Computed values

ωB97M-V//r2SCAN+rVV10 run on amorphous SiO₂ with 4.1 OH/nm², reaction O-[C3H9Si]* + Ta(NtBu)(NMe2)3 → O-Ta(NtBu)(NMe2)2* + [C3H9Si]NMe2 (Ta(NtBu)(NMe2)3 = (tert-butylimido)tris(dimethylamido)tantalum) at a full inhibitor layer of (dimethylamino)trimethylsilane (bound by SiMe3(NMe2) + H* → SiC3H9* + C2H7N; 2.8 per nm²), surface cell area 1.45 nm² (remark: not checked against measurements; one patch of a glass that a learned potential made; the slab has a lower form) finished: reaction energy (from the separated reactants to the adsorbed products) = 0.17 eV, reaction energy (from the separated reactants to the separated products) = -0.26 eV
transition-state theory on ωB97M-V//r2SCAN+rVV10 run on amorphous HfO₂ with 6.7 OH/nm², reaction HfCl4 → HfCl3* + Cl* at a full inhibitor layer of CF3C2H4SH (bound by CF3C2H4SH + OH* → C3H4SF3* + H2O; 3.3 per nm²), surface cell area 1.19 nm², p = 10 Pa (remark: not checked against measurements; from a constrained structure, not a true saddle; one patch of a glass that a learned potential made; the top may be a constrained point on the way into the layer; with estimated vibrations) finished: log10 of the rate constant of the reaction from the adsorbed state in s⁻¹ (250 °C) = 5.6
transition-state theory on rev-vdW-DF2//r2SCAN+rVV10 run on fluorine-terminated TiN(111) with fluorine on every site that the next nitrogen layer would occupy, reaction F* + Hf(NMe2)4 → NMe2* + HfF(NMe2)3 (Hf(NMe2)4 = tetrakis(dimethylamido)hafnium), surface cell area 0.93 nm², p = 10 Pa (remark: this method missed its lab check on sticking probabilities; crowded by its periodic images; the product isn't quite the equation's; the saddle may be that of another motion) finished: log10 of the reverse rate constant in s⁻¹ (250 °C) = 10.5
transition-state theory on optB88-vdW//r2SCAN+rVV10 run on amorphous MoO3 with 4.1 OH per nm² (a model of molybdenum's native oxide), reaction Ru(tmm)(CO)3 → Ru(tmm)(CO)2* + CO (Ru(tmm)(CO)3 = tricarbonyl(trimethylenemethane)ruthenium), 1.46 nm² cell, gas at 10 Pa (remark: r2SCAN+rVV10 missed its lab check on sticking probabilities; an approximate top, which may be no true saddle; its electronic state is in doubt; one patch of a glass that a learned potential made) finished: log10 of the net rate per site in s⁻¹, ignoring competing reactions (150 °C) = -6.1, log10 of the net rate per site in s⁻¹, ignoring competing reactions (250 °C) = -4.9, log10 of the net rate per site in s⁻¹, ignoring competing reactions (350 °C) = -4.0, log10 of the net rate per site in s⁻¹, ignoring competing reactions (450 °C) = -3.4
optB88-vdW//r2SCAN+rVV10 run on pristine Ru(0001), reaction Ru(EtCp)2 → C14H17Ru* + H* (by C-H scission; Ru(EtCp)2 = bis(ethylcyclopentadienyl)ruthenium) at a full inhibitor layer of benzenethiol (bound by PhSH → C6H5S* + ½ H2; 1.9 per nm²), less one molecule per cell,, surface cell area 1.57 nm² (remark: not checked against measurements; the inhibitors move aside, over an unknown barrier) finished: reaction energy (from the separated reactants to the adsorbed products) = -1.81 eV
optB88-vdW//r2SCAN+rVV10 run on amorphous Al₂O₃ with 7.2 OH/nm², bis(acetylacetonato)dioxomolybdenum adsorbed on a full inhibitor layer of acetic acid (bound by AcOH + OH* → C2H3O2* + H2O; 5.4 per nm²), surface cell area 1.11 nm² (remark: not checked against measurements; crowded by its periodic images; one patch of a glass that a learned potential made; the reference layer relaxed to a lower form; the slab has a lower form) finished: molecular adsorption energy (negative if bound) = -1.19 eV
r2SCAN+rVV10 run on bare W(110), reaction Hf(NMe2)4 → C8H23HfN4* + H* (by C-H scission; Hf(NMe2)4 = tetrakis(dimethylamido)hafnium) at a full inhibitor layer of (3-aminopropyl)triethoxysilane (bound by APTES → SiC7H18NO2* + C2H5O*; 1.3 per nm²), less one molecule per cell,, 1.48 nm² cell (remark: not checked against measurements) finished: reaction energy (from the separated reactants to the adsorbed products) = -3.34 eV
rev-vdW-DF2//r2SCAN+rVV10 run on pristine Cu(111), dichlorodimethylsilane adsorbed, surface cell area 0.88 nm² (remark: this method missed its lab check on desorption) finished: molecular adsorption energy (negative if bound) = -0.39 eV
transition-state theory on r2SCAN+rVV10 run on amorphous Si3N4 with 4.3 NH2 and 4.3 NH per nm², reaction [C9H21NO3Si]H* + Ru(EtCp)2 → [C9H21NO3Si]Ru(EtCp)* + EtCpH (Ru(EtCp)2 = bis(ethylcyclopentadienyl)ruthenium) at a full inhibitor layer of (3-aminopropyl)triethoxysilane (bound by APTES → SiC9H22NO3* + H*; 1.7 per nm²), 1.16 nm² cell, gas at 10 Pa (remark: not checked against measurements; a spectator ligand has slipped on or left its metal; an unconfirmed saddle; its edge-sharing tetrahedra may be unusually reactive; one patch of a glass that a learned potential made; the reference layer relaxed to a lower form; the slab has a lower form; with estimated vibrations) finished: log10 of the prefactor of the reaction from the adsorbed state in s⁻¹ (250 °C) = 12.9, log10 of the rate constant of the reaction from the adsorbed state in s⁻¹ (250 °C) = -22.0
transition-state theory on r2SCAN+rVV10 run on pristine W-terminated WC(0001) surface, reaction C4H12NSi* → CH3* + C3H9NSi* at a full inhibitor layer of (dimethylamino)trimethylsilane (bound by SiMe3(NMe2) → SiC4H12N* + CH3*; 1.1 per nm²), surface cell area 0.88 nm² (remark: this method missed its lab check on layers' densities and losses; with estimated vibrations) finished: Arrhenius activation energy of the forward reaction (250 °C) = 0.98 eV, log10 of the prefactor of the forward reaction in s⁻¹ (250 °C) = 13.1, log10 of the rate constant of the forward reaction in s⁻¹ (250 °C) = 3.6, log10 of the forward rate per site in s⁻¹, ignoring the reverse reaction (250 °C) = 3.6
transition-state theory on rev-vdW-DF2//r2SCAN+rVV10 run on bare Co(0001), HfCl4 adsorbed on a full inhibitor layer of trimethoxy(propyl)silane (bound by Si(nPr)(OMe)3 → SiC6H15O3* + ½ H2; 1.4 per nm²), 1.47 nm² cell, gas at 10 Pa (remark: not checked against measurements; the inhibitors move aside, over an unknown barrier; with estimated vibrations) finished: log10 of the equilibrium fractional coverage by the intact molecule, ignoring reactions (250 °C) = 0.0
transition-state theory on HSE06-D3(BJ)//r2SCAN+rVV10 run on model of the native oxide film on cobalt, wurtzite CoO(0001) with bridging OH at a surface density of 5.7 nm⁻², reaction C4H12NOSi* + H* → C4H13NOSi at a full inhibitor layer of bis(dimethylamino)dimethylsilane (bound by SiMe2(NMe2)2 + H* → SiC4H12N* + C2H7N; 2.8 per nm²), surface cell area 1.40 nm² (remark: r2SCAN+rVV10 missed its lab check on layers' densities and losses; the saddle may be that of another motion) finished: log10 of the net rate per site in s⁻¹, ignoring competing reactions (150 °C) = -13.4, log10 of the net rate per site in s⁻¹, ignoring competing reactions (250 °C) = -7.2, log10 of the net rate per site in s⁻¹, ignoring competing reactions (350 °C) = -3.5, log10 of the net rate per site in s⁻¹, ignoring competing reactions (450 °C) = -1.1
transition-state theory on rev-vdW-DF2//r2SCAN+rVV10 run on pristine Mo(110), reaction [C5H7O2]* + Ru(tmm)(CO)3 → [C5H7O2]Ru(tmm)(CO)2* + CO (Ru(tmm)(CO)3 = tricarbonyl(trimethylenemethane)ruthenium) at a full inhibitor layer of acetylacetone (enol) (bound by Hacac → C5H7O2* + ½ H2; 3.3 per nm²), less one molecule per cell,, surface cell area 1.54 nm², p = 10 Pa (remark: not checked against measurements; from a constrained structure, not a true saddle; the constraint may raise the top; with estimated vibrations) finished: log10 of the net rate per site in s⁻¹, ignoring competing reactions (150 °C) = -11.4, log10 of the net rate per site in s⁻¹, ignoring competing reactions (250 °C) = -9.8, log10 of the net rate per site in s⁻¹, ignoring competing reactions (350 °C) = -8.6
r2SCAN+rVV10 run on clean distorted cubic-phase TaN(100), pentakis(dimethylamido)tantalum adsorbed on a full inhibitor layer of aniline (bound by aniline → C6H6N* + ½ H2; 3.9 per nm²), less one molecule per cell,, surface cell area 1.54 nm² (remark: not checked against measurements; its electronic state is in doubt; the ideal slab's distortion is peculiar to this cell) finished: molecular adsorption energy (negative if bound) = -1.10 eV
transition-state theory on rev-vdW-DF2//r2SCAN+rVV10 run on hydroxylated monoclinic ZrO2(-111), with 4.5 bridging OH per nm², carrying the product of Ru(chd)(CO)3 → Ru(chd)(CO)2* + CO, reaction Ru(chd)(CO)2* + H2 → Ru(chd)(CO)2(H2) (which leaves the surface), 1.33 nm² cell, gas at 10 Pa (remark: not checked against measurements) finished: log10 of the net rate per site in s⁻¹, ignoring competing reactions (150 °C) = -4.1, log10 of the net rate per site in s⁻¹, ignoring competing reactions (250 °C) = -2.5, log10 of the net rate per site in s⁻¹, ignoring competing reactions (350 °C) = -1.4, log10 of the net rate per site in s⁻¹, ignoring competing reactions (450 °C) = -0.6
r2SCAN+rVV10 run on Cu2O(100) with 5.6 bridging OH per nm² (a model of copper's native oxide), reaction O-H* + HfCl4 → O-HfCl3* + HCl at a full inhibitor layer of acetylacetone (enol) (bound by Hacac + OH* → C5H7O2* + H2O; 2.8 per nm²), less one molecule per cell,, 1.43 nm² cell (remark: the inhibitors move aside, over an unknown barrier) finished: reacting H-Cl distance at the transition state = 1.42 Å, reacting Hf-O distance at the transition state = 2.00 Å, reacting O-H distance at the transition state = 1.43 Å, reacting Hf-Cl distance at the transition state = 3.15 Å